| Formula | Case | Method | Remark | Result |
|---|---|---|---|---|
| amorphous In-Ga-Zn-O (In:Ga:Zn = 1:4:1) | O atom (bonded to 3 Ga; 2.70 Å from the defect) at interstitial H (charge -1; as a hydroxyl; nearest metals Ga at 2.5 Å, Zn at 2.5 Å, Ga at 2.5 Å, Ga at 2.5 Å and Ga at 2.7 Å) | LAK on r2SCAN geometries | such values missed their lab check; a learned potential made the glass; metals trap two of the electrons, and in HSE06 such forms are almost never as stable as charge +1; includes a lasting rearrangement of the glass | ¹⁷O quadrupolar coupling constant C_Q 5.10 MHz |
| non-crystalline In-Zn oxide of metal composition In:Zn = 1:2 | O atom (bonded to 4 Zn; 3.90 Å from the defect) at interstitial H (charge -1; as H on metal; nearest metals In at 1.9 Å, Zn at 2.0 Å, In at 2.2 Å, In at 3.2 Å and In at 3.2 Å) | HSE06 on r2SCAN geometries | such values missed their lab check; a learned potential made the glass; usually not the lowest form at this charge | ¹⁷O quadrupolar coupling constant C_Q -4.04 MHz |
| a-InGaZnO4 obtained at a quenching rate of 3 K ps⁻¹ | O atom (bonded to 2 In and 2 Ga; 2.73 Å from the defect) at an O vacancy holding one H (charge -1; as H on metal; the missing O was bonded to 3 Ga; nearest metals Ga at 1.7 Å, Ga at 2.0 Å, Ga at 2.2 Å, Ga at 3.0 Å and Zn at 3.3 Å) | LAK on r2SCAN geometries | such values missed their lab check; a learned potential made the glass; metals trap two of the electrons, and in HSE06 such forms are almost never as stable as charge +1 | ¹⁷O quadrupolar coupling constant C_Q 4.12 MHz |
| amorphous In-Zn oxide (In:Zn = 1:1) | O atom (bonded to 3 In and 1 Zn; 2.92 Å from the defect) at an O vacancy holding one H (charge +1; as H on metal; the missing O was bonded to 2 In and 2 Zn; nearest metals Zn at 1.9 Å, In at 2.1 Å, Zn at 2.6 Å, In at 3.0 Å and In at 3.6 Å) | HSE06 on r2SCAN geometries | such values missed their lab check; a learned potential made the glass | ¹⁷O quadrupolar coupling constant C_Q -3.66 MHz |
| amorphous In-Ga-Zn oxide (In:Ga:Zn = 2:1:2) | O atom (bonded to 2 In and 1 Zn; 3.38 Å from the defect) at interstitial H (charge -1; as a hydroxyl; nearest metals Zn at 2.3 Å, Zn at 2.4 Å, In at 2.4 Å, Zn at 2.5 Å and Ga at 3.3 Å) | r2SCAN | such values missed their lab check; a learned potential made the glass; it may ionize in a larger cell; metals trap two of the electrons, and in HSE06 such forms are almost never as stable as charge +1 | ¹⁷O quadrupolar coupling constant C_Q 4.65 MHz; asymmetry η_Q of the quadrupole coupling tensor 0.27 |
| non-crystalline Ga-Zn oxide of metal composition Ga:Zn = 1:5 | O atom (bonded to 1 Ga and 3 Zn; 2.95 Å from the defect) at interstitial H (charge +1; as a hydroxyl; nearest metals Zn at 2.3 Å, Zn at 2.3 Å, Zn at 2.5 Å, Zn at 2.6 Å and Zn at 2.6 Å) | HSE06 on r2SCAN geometries | such values missed their lab check; a learned potential made the glass | ¹⁷O quadrupolar coupling constant C_Q 4.13 MHz |
| amorphous Ga2O3 (a-Ga2O3) | O atom (bonded to 3 Ga; 2.92 Å from the defect) at an O vacancy with one H 2.9 Å away (charge -1; as H on metal; the missing O was bonded to 3 Ga; the metals nearest to the vacant site are Ga at 1.3 Å, Ga at 1.6 Å, Ga at 2.6 Å, Ga at 3.5 Å and Ga at 3.5 Å) | LAK on r2SCAN geometries | such values missed their lab check; a learned potential made the glass; metals trap two of the electrons | ¹⁷O quadrupolar coupling constant C_Q 6.19 MHz |
| amorphous In-Ga oxide (In:Ga = 1:2) | O atom (bonded to 2 In and 1 Ga; 3.44 Å from the defect) at an O vacancy (charge 0; the missing O was bonded to 1 In and 2 Ga; nearest metals Ga at 1.5 Å, In at 1.9 Å, Ga at 2.4 Å, In at 3.2 Å and Ga at 3.6 Å) | r2SCAN | such values missed their lab check; a learned potential made the glass | ¹⁷O quadrupolar coupling constant C_Q 5.18 MHz; asymmetry η_Q of the quadrupole coupling tensor 0.30 |
| amorphous In-Ga-Zn-O (In:Ga:Zn = 5:1:6) | O atom (bonded to 3 In and 2 Zn; 2.65 Å from the defect) at an O vacancy (charge +2; the missing O was bonded to 1 In, 1 Ga and 2 Zn; nearest metals Zn at 1.9 Å, Zn at 2.2 Å, Ga at 2.4 Å, In at 2.6 Å and Zn at 3.1 Å) | r2SCAN | such values missed their lab check; a learned potential made the glass | ¹⁷O quadrupolar coupling constant C_Q 3.43 MHz; asymmetry η_Q of the quadrupole coupling tensor 0.46 |
| amorphous In-Ga-Zn-O (In:Ga:Zn = 1:3:6) | O atom (bonded to 3 Zn; 3.64 Å from the defect) at an O vacancy holding one H (charge +1; as H on metal; the missing O was bonded to 1 Ga and 3 Zn; nearest metals Ga at 1.8 Å, Zn at 2.0 Å, Zn at 2.3 Å, Zn at 2.8 Å and Ga at 3.4 Å) | HSE06 on r2SCAN geometries | such values missed their lab check; a learned potential made the glass | ¹⁷O quadrupolar coupling constant C_Q 3.26 MHz |
| amorphous In-Ga-Zn-O (In:Ga:Zn = 3:2:1) | O atom (bonded to 1 In, 2 Ga and 1 Zn at 1.85 to 2.21 Å), no defects, quench #6 | HSE06 on r2SCAN geometries | such values missed their lab check; a learned potential made the glass | ¹⁷O quadrupolar coupling constant C_Q 2.81 MHz |
| non-crystalline Ga-Zn oxide of metal composition Ga:Zn = 2:1 | O atom (bonded to 3 Ga; 3.04 Å from the defect) at interstitial H (charge -1; as H on metal; nearest metals Ga at 1.5 Å, Zn at 2.4 Å, Ga at 2.5 Å, Ga at 2.9 Å and Ga at 3.3 Å) | HSE06 on r2SCAN geometries | such values missed their lab check; a learned potential made the glass; usually not the lowest form at this charge; the sign means little, as η is near 1 | ¹⁷O quadrupolar coupling constant C_Q -5.66 MHz |
| amorphous In-Ga-Zn-O (In:Ga:Zn = 2:1:3) | O atom (bonded to 1 In and 3 Zn at 1.95 to 2.39 Å), no defects, quench #3 | HSE06 on r2SCAN geometries | such values missed their lab check; a learned potential made the glass | ¹⁷O quadrupolar coupling constant C_Q -2.37 MHz |
| amorphous In-Zn oxide (In:Zn = 2:1) | O atom (bonded to 3 In and 1 Zn; 2.88 Å from the defect) at an O vacancy (charge 0; the missing O was bonded to 3 In; nearest metals In at 1.6 Å, In at 2.0 Å, In at 2.4 Å, Zn at 3.1 Å and In at 3.5 Å) | HSE06 on r2SCAN geometries | such values missed their lab check; a learned potential made the glass | ¹⁷O quadrupolar coupling constant C_Q -2.46 MHz |
| non-crystalline In-Ga oxide of metal composition In:Ga = 2:1 | O atom (bonded to 2 In and 2 Ga at 1.94 to 2.23 Å), no defects, quench #5 | HSE06 on r2SCAN geometries | such values missed their lab check; a learned potential made the glass | ¹⁷O quadrupolar coupling constant C_Q -2.74 MHz |
| amorphous In2O3 | O atom (bonded to 4 In at 2.11 to 2.33 Å), defect-free, quenched sample 7 | r2SCAN | such values missed their lab check; a learned potential made the glass | ¹⁷O quadrupolar coupling constant C_Q 2.34 MHz; asymmetry η_Q of the quadrupole coupling tensor 0.68 |
| non-crystalline In-Ga oxide of metal composition In:Ga = 1:5 | O atom (bonded to 3 Ga; 3.62 Å from the defect) at interstitial H (charge -1; as a hydroxyl; nearest metals Ga at 2.4 Å, Ga at 2.7 Å, In at 2.7 Å, Ga at 2.8 Å and In at 3.2 Å) | r2SCAN | such values missed their lab check; a learned potential made the glass; it may ionize in a larger cell; metals trap two of the electrons, and in HSE06 such forms are almost never as stable as charge +1 | ¹⁷O quadrupolar coupling constant C_Q 5.26 MHz; asymmetry η_Q of the quadrupole coupling tensor 0.26 |
| non-crystalline In-Ga oxide of metal composition In:Ga = 1:1 | O atom (bonded to 1 In and 2 Ga at 1.86 to 2.10 Å), no defects, quench #7 | HSE06 on r2SCAN geometries | such values missed their lab check; a learned potential made the glass | ¹⁷O quadrupolar coupling constant C_Q 5.15 MHz |
| amorphous In-Ga-Zn-O (In:Ga:Zn = 1:1:2) | O atom (bonded to 1 Ga and 3 Zn; 3.55 Å from the defect) at two interstitial H from a split H2 (charge 0; as one H on metal and a hydroxyl; the metals nearest to either H are Zn at 1.6 Å, Zn at 2.5 Å, In at 2.6 Å, In at 2.6 Å and In at 2.8 Å) | LAK on r2SCAN geometries | such values missed their lab check; a learned potential made the glass; the sign means little, as η is near 1 | ¹⁷O quadrupolar coupling constant C_Q -1.12 MHz |
| amorphous In-Ga-Zn oxide (In:Ga:Zn = 2:1:1) | O atom (bonded to 2 In and 1 Zn; 3.59 Å from the defect) at an O vacancy holding one H (charge -1; as H on metal; the missing O was bonded to 1 In, 1 Ga and 1 Zn; nearest metals Ga at 1.5 Å, In at 1.8 Å, Zn at 2.1 Å, In at 3.6 Å and In at 3.6 Å) | HSE06 on r2SCAN geometries | such values missed their lab check; a learned potential made the glass; it may ionize in a larger cell; metals trap two of the electrons, and in HSE06 such forms are almost never as stable as charge +1 | ¹⁷O quadrupolar coupling constant C_Q 5.16 MHz |
| non-crystalline Ga-Zn oxide of metal composition Ga:Zn = 1:2 | O atom (bonded to 2 Ga and 2 Zn; 2.89 Å from the defect) at an O vacancy with one H 2.8 Å away (charge -1; as H on metal; the missing O was bonded to 3 Ga; the metals nearest to the vacant site are Ga at 1.5 Å, Ga at 1.6 Å, Ga at 2.5 Å, Zn at 3.3 Å and Zn at 3.7 Å) | r2SCAN | such values missed their lab check; a learned potential made the glass; metals trap two of the electrons, and in HSE06 such forms are almost never as stable as charge +1 | ¹⁷O quadrupolar coupling constant C_Q -3.27 MHz; asymmetry η_Q of the quadrupole coupling tensor 0.32 |
| amorphous In-Ga-Zn oxide (In:Ga:Zn = 2:3:1) | O atom (bonded to 1 In and 2 Ga; 3.34 Å from the defect) at an O vacancy (charge +2; the missing O was bonded to 2 Ga and 1 Zn; nearest metals Zn at 2.2 Å, In at 2.5 Å, Ga at 2.7 Å, Ga at 3.0 Å and Zn at 3.2 Å) | r2SCAN | such values missed their lab check; a learned potential made the glass | ¹⁷O quadrupolar coupling constant C_Q 4.80 MHz; asymmetry η_Q of the quadrupole coupling tensor 0.52 |
| non-crystalline In-Ga oxide of metal composition In:Ga = 3:1 | O atom (bonded to 3 In and 1 Ga; 3.95 Å from the defect) at interstitial H (charge +1; as a hydroxyl; nearest metals In at 2.7 Å, In at 2.7 Å, In at 2.8 Å, In at 2.9 Å and In at 3.0 Å) | HSE06 on r2SCAN geometries | such values missed their lab check; a learned potential made the glass; includes a lasting rearrangement of the glass | ¹⁷O quadrupolar coupling constant C_Q -0.89 MHz |
| amorphous In-Ga-Zn-O (In:Ga:Zn = 3:1:1) | O atom (bonded to 1 In and 2 Ga; 2.61 Å from the defect) at interstitial H (charge +1; as a hydroxyl; nearest metals In at 2.4 Å, Zn at 2.6 Å, In at 2.6 Å, In at 2.9 Å and Ga at 3.0 Å) | r2SCAN | such values missed their lab check; a learned potential made the glass | ¹⁷O quadrupolar coupling constant C_Q 4.97 MHz; asymmetry η_Q of the quadrupole coupling tensor 0.40 |
| amorphous Ga-Zn oxide (Ga:Zn = 5:1) | O atom (neighbours Ga at 1.80 Å (which has 4 O), Ga at 1.84 Å (3 O); 2.34 Å from the defect) at an O vacancy (charge 0; the missing O was bonded to 3 Ga; nearest metals Ga at 1.2 Å, Ga at 1.7 Å, Ga at 2.6 Å, Ga at 3.1 Å and Ga at 3.1 Å) | LAK on r2SCAN geometries | such values missed their lab check; a learned potential made the glass; includes a lasting rearrangement of the glass | ¹⁷O quadrupolar coupling constant C_Q 4.98 MHz; asymmetry η_Q of the quadrupole coupling tensor 0.79 |
| non-crystalline In-Zn oxide of metal composition In:Zn = 1:5 | O atom (bonded to 1 In and 3 Zn at 1.97 to 2.13 Å) (the lower in coupling of 2 such), no defects, quench #6 | HSE06 on r2SCAN geometries | such values missed their lab check; a learned potential made the glass | ¹⁷O quadrupolar coupling constant C_Q 2.22 MHz |
| amorphous In-Ga-Zn oxide (In:Ga:Zn = 1:2:1) | O atom (bonded to 1 In and 2 Ga; 2.74 Å from the defect) at an O vacancy (charge 0; the missing O was bonded to 2 In, 1 Ga and 1 Zn; nearest metals Zn at 1.7 Å, In at 2.1 Å, In at 2.1 Å, Ga at 2.5 Å and In at 3.3 Å) | HSE06 on r2SCAN geometries | such values missed their lab check; a learned potential made the glass | ¹⁷O quadrupolar coupling constant C_Q 6.05 MHz |
| non-crystalline In-Zn oxide of metal composition In:Zn = 5:1 | O atom (bonded to 3 In at 2.07 to 2.11 Å), no defects, quench #6 | HSE06 on r2SCAN geometries | such values missed their lab check; a learned potential made the glass | ¹⁷O quadrupolar coupling constant C_Q 6.27 MHz |
| non-crystalline Ga-Zn oxide of metal composition Ga:Zn = 1:1 | O atom (bonded to 2 Ga and 1 Zn at 1.84 to 2.07 Å), no defects, quench #4 | r2SCAN | such values missed their lab check; a learned potential made the glass | ¹⁷O quadrupolar coupling constant C_Q 5.74 MHz; asymmetry η_Q of the quadrupole coupling tensor 0.41 |
| non-crystalline In-Zn oxide of metal composition In:Zn = 1:3 | O atom (bonded to 4 Zn; 3.56 Å from the defect) at interstitial H (charge -1; as a hydroxyl; nearest metals Zn at 2.2 Å, Zn at 2.4 Å, Zn at 2.5 Å, Zn at 2.5 Å and Zn at 2.6 Å) | HSE06 on r2SCAN geometries | such values missed their lab check; a learned potential made the glass; it may ionize in a larger cell; metals trap two of the electrons, and in HSE06 such forms are almost never as stable as charge +1 | ¹⁷O quadrupolar coupling constant C_Q 3.58 MHz |
| amorphous In-Ga-Zn oxide (In:Ga:Zn = 4:1:1) | O atom (bonded to 2 In, 1 Ga and 1 Zn at 1.87 to 2.15 Å), defect-free, quenched sample 5 | r2SCAN | such values missed their lab check; a learned potential made the glass | ¹⁷O quadrupolar coupling constant C_Q 3.25 MHz; asymmetry η_Q of the quadrupole coupling tensor 0.41 |